tetragonal rutile tin dioxide, Sb–Al defect pair (Sb(Sn)–Al(Sn)), charge +1, spin 1/2, about C1 symmetry, nucleus: Al with 6 O at 1.85 to 2.12 Å, part of the defect, 2.12 Å from the atom with the most spin by HSE06 => e²qQ/h of ²⁷Al -3.69 MHz, EFG asymmetry parameter η 0.72, site spin magnetisation (Voronoi-cell integration) -0.007 electrons, s-orbital spin population in the atom's PAW sphere -0.001 electrons, p-orbital spin population in the atom's PAW sphere -0.003 electrons, atomic d spin population ρ_d (PAW sphere) -0.002 electrons
amorphous In-Ga-Zn-O (In:Ga:Zn = 2:3:1), O atom (bonded to 1 In, 1 Ga and 1 Zn at 1.91 to 2.13 Å), pristine, quenched model 3 by r2SCAN with semicore states (remark: such values missed their lab check; a learned potential made the glass) => oxygen-17 quadrupolar coupling C_Q 4.19 MHz
cubic diamond (carbon), substitutional Au impurity, charge -1, spin 1, about C3v symmetry, nucleus: C with 4 C at 1.51 to 1.55 Å, 3.99 Å from the atom with the most spin, mean of 3 alike by r2SCAN on HSE06 geometries (remark: in a test radical the isotropic part was over 25% off the all-electron value) => ¹³C isotropic hyperfine parameter a_iso 12.2 MHz, dipolar part of the ¹³C hyperfine interaction, (A∥ − A_iso)/2 1.26 MHz
gaseous Me-amd, name: the neutral radical of the N,N'-dimethylacetamidinato ligand by binary-encounter-Bethe (BEB) theory on G0W0 levels//ωB97X-D3(BJ) (remark: this method missed its lab check) => total electron-impact ionization cross section at the peak 15.4 Å²
amorphous InGaZnO4, O atom (of a hydroxyl; neighbours Zn at 2.03 Å (which has 4 O), Zn at 2.07 Å (5 O), In at 2.35 Å (6 O); H at 0.970 Å; 0.97 Å from the defect) at interstitial H (charge +1; as a hydroxyl; nearest metals In at 2.5 Å, Zn at 2.5 Å, Zn at 2.5 Å, Ga at 2.8 Å and Zn at 3.1 Å) by r2SCAN with half a core hole (remark: such values missed their lab check; a learned potential made the glass) => shift in the O K-edge absorption threshold with respect to the same atom without the defect 2.55 eV, shift of the intensity-weighted mean energy of the O K-edge absorption vs. the same atom with the defect absent 1.29 eV
diamond-cubic Ge [Fd-3m], N on Ge's site next to interstitial O, net spin 1 μB at charge 0 and 0 μB at charge -1 by DD-r2SCAN => generalized coordinate change ΔQ, charge states 0/-1 3.70 amu^½ Å, largest shift in atomic position between the relaxed 0 and -1 charge states 0.34 Å
adsorbate-free Cu(100) surface, ordered monolayer of the alcohol C10H5F17O (R-OH → RO* + ½ H2, R = 1H,1H,2H,2H-perfluorodecyl), 2.63 molecules/nm², 1 per cell by rev-vdW-DF2 (remark: this kind of calculation missed its lab check; such changes were mostly too negative) => ΔWF upon coating -0.26 eV
one incorporated water molecule, molecular or as an OH pair, in amorphous Ga-Zn-O with atomic ratio Ga:Zn = 1:1, at a site beside a void where it rests at charge 0 as two hydroxyls, with O bonded to Zn at 2.01 Å, Zn at 2.04 Å, Zn at 2.07 Å, and O bonded to Zn at 1.95 Å, Zn at 1.97 Å, Zn at 2.15 Å by r²SCAN (remark: a learned potential made the glass; not checked against measurements, and a related check on crystals missed; one site in one model; includes a lasting rearrangement of the glass) => ΔE(molecule → 2 OH) -0.79 eV
HfF4(100) surface with one added formula unit of HfF4, reaction Hf(OCH3)2* + 2 F* → HfF2(OCH3)2(g) at the added Hf atom (originally bonded to 6 F), simulation cell with a 1.52 nm² cross-section parallel to the surface by rev-vdW-DF2//r2SCAN+rVV10 (remark: not checked against measurements) => desorption energy of the volatile etch product 1.91 eV
La- and Ta-codoped o-ZrO2 (Pca2₁), La at 6.25% and Ta at 6.25% of the cation sublattice, coherent with the (001) plane of the polar phase at -2% biaxial strain, in its own most stable orientation, one SQS supercell (Zr28La2Ta2O64) by LDA (remark: not checked against measurements) => smallest of the three pseudocubic lattice parameters 4.951 Å, length of the middle pseudocubic axis 5.125 Å, longest pseudocubic lattice parameter 5.254 Å
tetragonal hafnium silicate [I4_1/amd], La-for-Hf substitution, charge +1, spin 1, about C1 symmetry, nucleus: Si with 4 O at 1.60 to 1.65 Å, 1.65 Å from the atom with the most spin, mean of 2 alike by DD-PBE0 on HSE06 geometries (remark: the defect's images may have set the spin's place; the isotropic part lacks core polarization) => isotropic HFCC of ²⁹Si 12.7 MHz, anisotropic ²⁹Si hyperfine constant b (A∥ = a + 2b) -0.46 MHz
CH3CH2OH adsorbed on a Ru(0001) slab already carrying 3.1 Me-amd per nm², 1.59 nm² cell, Me-amd: N,N'-dimethylacetamidinate by optB88-vdW//rev-vdW-DF2 (remark: the same calculation in rev-vdW-DF2 missed its lab check on clean surfaces; the clean surface's cell may differ in width; it binds differently on the clean surface) => ΔΔE_ads vs. clean surface (positive = weaker binding) 0.34 eV